Computed values

polar o-HfO₂ with 3.12% of the cations replaced by Ba and 1.56% of the O sites left vacant as compensation, (001) film, in-plane biaxial strain 0%, a single quasi-random Hf₃₁BaO₆₃ configuration / DFT (LDA) (remark: not checked against measurements) / average low-frequency dielectric constant at constant strain 21.4 / out-of-plane static relative permittivity of the film, strain-clamped 21.9 / mean electronic dielectric constant 5.14 / static dielectric constant for E ∥ a (long axis), clamped cell 19.4 / strain-clamped static dielectric constant εbb 22.9 / static dielectric tensor component ε33 at fixed strain, with 3 along the polar axis c 21.9
ZrO₂:Te (12.5 cat%) in the monoclinic P21/c phase, 0 GPa, Zr₂₈Te₄O₆₄ quasirandom supercell, single configuration / DFT-r2SCAN / average low-frequency dielectric constant at constant strain 24.5 / ε_min^S (static, smallest principal value) 19.6 / middle principal static relative permittivity at fixed strain 24.9 / largest principal static εr at constant strain 29.0
P42/nmc-phase Hf₀.₅Zr₀.₅O₂ whose cation sites are 6.25% Sr and whose O sites are 3.12% vacant, the vacancies compensating the dopant, on a (001) polar-phase template at 0% epitaxial strain, in its own energetically favored orientation, one Hf₁₅Zr₁₅Sr₂O₆₂ quasirandom configuration / DFT-PBEsol (remark: the same calculation in r2SCAN+rVV10 missed its lab check; the tetragonal cell is distorted, and is tetragonal only on average) / average low-frequency dielectric constant at constant strain 31.3 / static εzz at fixed strain, z along the film normal and the fourfold axis normal to z 36.3 / ε_min^S (static, smallest principal value) 26.2 / middle principal static relative permittivity at fixed strain 29.8 / largest principal static εr at constant strain 37.9
tetragonal (P42/nmc) ZrO2 with Ce on 12.5% of the cation sites, with the dopants clustered on neighbouring sites, stress-free, Zr28Ce4O64 cell / r²SCAN+rVV10 (remark: this method missed its lab check) / average low-frequency dielectric constant at constant strain 49.4 / ε_min^S (static, smallest principal value) 20.0 / middle principal static relative permittivity at fixed strain 63.4 / largest principal static εr at constant strain 64.7
tetragonal (P42/nmc) ZrO2 with La on 6.25% of the cation sites and compensating vacancies on 1.56% of the O sites, with the dopants filling adjacent cation planes in turn, normal to the polar phase's c axis, stress-free, Zr30La2O63 cell / DFT-PBEsol (remark: the same calculation in r2SCAN+rVV10 missed its lab check) / average low-frequency dielectric constant at constant strain 43.2 / ε_min^S (static, smallest principal value) 23.6 / middle principal static relative permittivity at fixed strain 50.7 / largest principal static εr at constant strain 55.2
polar o-ZrO₂ with 3.12% of the cations replaced by Ca and 1.56% of the O sites left vacant as compensation, (001) film, in-plane biaxial strain +3%, a single quasi-random Zr₃₁CaO₆₃ configuration / DFT (LDA) (remark: not checked against measurements) / average low-frequency dielectric constant at constant strain 28.2 / out-of-plane static relative permittivity of the film, strain-clamped 29.2 / mean electronic dielectric constant 5.42 / static dielectric constant for E ∥ a (long axis), clamped cell 23.2 / strain-clamped static dielectric constant εbb 32.0 / static dielectric tensor component ε33 at fixed strain, with 3 along the polar axis c 29.2
monoclinic (P21/c) HfO2 with Sc on 12.5% of the cation sites and compensating vacancies on 3.12% of the O sites, stress-free, one quasi-random Hf28Sc4O62 cell / DFT-HSE06 / average low-frequency dielectric constant at constant strain 16.6 / ε_min^S (static, smallest principal value) 14.4 / middle principal static relative permittivity at fixed strain 17.3 / largest principal static εr at constant strain 18.1
polar orthorhombic (Pca21) Hf0.5Zr0.5O2 with La on 3.12% of the cation sites and Ta on 3.12% of the cation sites, stress-free, one quasi-random Hf15Zr15LaTaO64 cell / DFT-PBEsol / average low-frequency dielectric constant at constant strain 25.2 / static dielectric constant for E ∥ a (long axis), clamped cell 22.0 / strain-clamped static dielectric constant εbb 27.9 / static dielectric tensor component ε33 at fixed strain, with 3 along the polar axis c 25.7
polar o-HfO₂ with 12.5% of the cations replaced by Y and 3.12% of the O sites left vacant as compensation, 0 GPa, Hf₂₈Y₄O₆₂ quasirandom supercell, single configuration / DFT-PBEsol / average low-frequency dielectric constant at constant strain 23.6 / static dielectric constant for E ∥ a (long axis), clamped cell 20.3 / strain-clamped static dielectric constant εbb 23.9 / static dielectric tensor component ε33 at fixed strain, with 3 along the polar axis c 26.6
ZrO₂, tetragonal, S.G. P42/nmc, 6.25% of cation sites occupied by Si, on a (001) polar-phase template at +1% epitaxial strain, in its own energetically favored orientation, one Zr₃₀Si₂O₆₄ quasirandom configuration / DFT (LDA) (remark: the same calculation in r2SCAN+rVV10 missed its lab check; the tetragonal cell is distorted, and is tetragonal only on average) / average low-frequency dielectric constant at constant strain 35.4 / static εzz at fixed strain, z along the film normal and the fourfold axis normal to z 42.5 / ε_min^S (static, smallest principal value) 20.4 / middle principal static relative permittivity at fixed strain 30.6 / largest principal static εr at constant strain 55.1
P42/nmc-phase ZrO₂ whose cation sites are 12.5% Bi and whose O sites are 3.12% vacant, the vacancies compensating the dopant, 0 GPa, Zr₂₈Bi₄O₆₂ quasirandom supercell, single configuration / DFT-HSE06 (remark: the same calculation in r2SCAN+rVV10 missed its lab check; the tetragonal cell is distorted, and is tetragonal only on average) / average low-frequency dielectric constant at constant strain 46.5 / ε_min^S (static, smallest principal value) 24.6 / middle principal static relative permittivity at fixed strain 45.3 / largest principal static εr at constant strain 69.6
tetragonal (P42/nmc) ZrO2 with Ce on 6.25% of the cation sites, clamped to the polar phase's (111) plane at +1% biaxial strain, in its own lowest orientation, one quasi-random Zr30Ce2O64 cell / r²SCAN+rVV10 (remark: this method missed its lab check) / average low-frequency dielectric constant at constant strain 54.0 / static permittivity normal to the film at fixed strain, with its fourfold axis at about 55° to the film's normal 38.9 / ε_min^S (static, smallest principal value) 19.1 / middle principal static relative permittivity at fixed strain 51.5 / largest principal static εr at constant strain 91.4
ZrO₂:(Gd,F) in the polar Pca2₁ phase, 6.25% cation-site Gd and 3.12% anion-site F, 0 GPa, Zr₃₀Gd₂O₆₂F₂ quasirandom supercell, single configuration / DFT-PBEsol / average low-frequency dielectric constant at constant strain 26.0 / static dielectric constant for E ∥ a (long axis), clamped cell 22.0 / strain-clamped static dielectric constant εbb 28.2 / static dielectric tensor component ε33 at fixed strain, with 3 along the polar axis c 27.7
Ruddlesden-Popper phase Ba₃Zr₂O₇, stress-free, space group Cmcm, the ideal Ruddlesden-Popper cell's axes a ≤ b, single domain at 0 K and fixed strain / DFT (LDA) (remark: functionals give different space groups) / mean static relative permittivity 39.2 / a-axis static dielectric constant 46.7 / static dielectric tensor component εbb 46.7 / εc(0) 24.3
Hf₀.₅Zr₀.₅O₂, tetragonal, S.G. P42/nmc, 6.25% of cation sites occupied by Si, on a (111) polar-phase template at -2% epitaxial strain, in its own energetically favored orientation, one Hf₁₅Zr₁₅Si₂O₆₄ quasirandom configuration / DFT-PBEsol (remark: the same calculation in r2SCAN+rVV10 missed its lab check; the tetragonal cell is distorted, and is tetragonal only on average) / average low-frequency dielectric constant at constant strain 29.9 / static permittivity normal to the film at fixed strain, with its fourfold axis at about 55° to the film's normal 27.5 / ε_min^S (static, smallest principal value) 20.1 / middle principal static relative permittivity at fixed strain 28.0 / largest principal static εr at constant strain 41.7
perovskite-type SrTiO₃ in which zirconium replaces 1 of the titanium atoms in 4 formula units, single-domain (001) thin film, -2% in-plane biaxial strain, P4 structure, pseudocubic notation with a ≤ b, 0 K, strain held fixed / r²SCAN+rVV10 with PBEsol's Born charges and ε∞ (remark: this method missed its lab check; for one orientation of the dopants; the cell is polar, so this may be a frozen ferroelectric's response; omits the quantum motion that keeps real SrTiO3 non-polar) / mean static relative permittivity 84.6 / static εr perpendicular to the film surface 40.7 / a-axis static dielectric constant 106 / static dielectric tensor component εbb 106 / εc(0) 40.7
polar orthorhombic (space group No. 29) Hf₀.₅Zr₀.₅O₂ co-substituted with La (12.5% of cation sites) and Ge (6.25% of cation sites) plus compensating O-site vacancies (3.12% of O sites), 0 GPa, Hf₁₃Zr₁₃La₄Ge₂O₆₂ quasirandom supercell, single configuration / DFT-PBEsol / average low-frequency dielectric constant at constant strain 25.5 / static dielectric constant for E ∥ a (long axis), clamped cell 23.4 / strain-clamped static dielectric constant εbb 26.8 / static dielectric tensor component ε33 at fixed strain, with 3 along the polar axis c 26.4
polar orthorhombic (Pca21) HfO2 with Al on 6.25% of the cation sites and compensating vacancies on 1.56% of the O sites, (001) film at +2% biaxial strain, one quasi-random Hf30Al2O63 cell / r²SCAN+rVV10 (remark: not checked against measurements) / average low-frequency dielectric constant at constant strain 24.5 / out-of-plane static relative permittivity of the film, strain-clamped 26.0 / mean electronic dielectric constant 4.61 / static dielectric constant for E ∥ a (long axis), clamped cell 19.7 / strain-clamped static dielectric constant εbb 27.7 / static dielectric tensor component ε33 at fixed strain, with 3 along the polar axis c 26.0
polar o-Hf₀.₅Zr₀.₅O₂ with 12.5% of the cations replaced by B and 3.12% of the O sites left vacant as compensation, 0 GPa, Hf₁₄Zr₁₄B₄O₆₂ quasirandom supercell, single configuration / r²SCAN+rVV10 / average low-frequency dielectric constant at constant strain 22.1 / static dielectric constant for E ∥ a (long axis), clamped cell 18.6 / strain-clamped static dielectric constant εbb 22.2 / static dielectric tensor component ε33 at fixed strain, with 3 along the polar axis c 25.6
Hf₀.₅Zr₀.₅O₂, tetragonal, S.G. P42/nmc, 37.5% of cation sites occupied by Ce, 0 GPa, Ce₁₂Hf₁₀Zr₁₀O₆₄ quasirandom supercell, single configuration / r²SCAN+rVV10 (remark: this method missed its lab check; the tetragonal cell is distorted, and is tetragonal only on average) / average low-frequency dielectric constant at constant strain 41.8 / ε_min^S (static, smallest principal value) 27.4 / middle principal static relative permittivity at fixed strain 40.6 / largest principal static εr at constant strain 57.3
orthorhombic Pca2₁ ZrO₂, (011) layer biaxially strained by -2% / DFT-PBEsol (remark: not checked against measurements) / average low-frequency dielectric constant at constant strain 25.2 / out-of-plane static relative permittivity of the film, strain-clamped 27.2 / mean electronic dielectric constant 5.53 / static dielectric constant for E ∥ a (long axis), clamped cell 21.3 / strain-clamped static dielectric constant εbb 27.7 / static dielectric tensor component ε33 at fixed strain, with 3 along the polar axis c 26.7
polar o-Hf₀.₅Zr₀.₅O₂ with 18.8% of the cations replaced by Tm and 4.69% of the O sites left vacant as compensation, 0 GPa, Hf₁₃Zr₁₃Tm₆O₆₁ quasirandom supercell, single configuration / DFT (LDA) (remark: the polar phase is strongly distorted) / average low-frequency dielectric constant at constant strain 27.8 / static dielectric constant for E ∥ a (long axis), clamped cell 21.4 / strain-clamped static dielectric constant εbb 25.3 / static dielectric tensor component ε33 at fixed strain, with 3 along the polar axis c 36.7
perovskite KTaO3, (001) film at -3% biaxial strain, space group P4mm, pseudocubic axes a ≤ b, single domain at 0 K and fixed strain / DFT-PBEsol (remark: the same calculation in r2SCAN+rVV10 missed its lab check; functionals give different space groups; the soft mode is very sensitive to the pseudopotentials) / mean static relative permittivity 29.7 / static εr perpendicular to the film surface 15.9 / a-axis static dielectric constant 36.6 / static dielectric tensor component εbb 36.6 / εc(0) 15.9
polar orthorhombic (Pca21) HfO2 with Sc on 6.25% of the cation sites and compensating vacancies on 1.56% of the O sites, (111) film at +2% biaxial strain, one quasi-random Hf30Sc2O63 cell / DFT-PBEsol (remark: not checked against measurements) / average low-frequency dielectric constant at constant strain 25.2 / out-of-plane static relative permittivity of the film, strain-clamped 23.2 / mean electronic dielectric constant 5.08 / static dielectric constant for E ∥ a (long axis), clamped cell 21.2 / strain-clamped static dielectric constant εbb 27.0 / static dielectric tensor component ε33 at fixed strain, with 3 along the polar axis c 27.3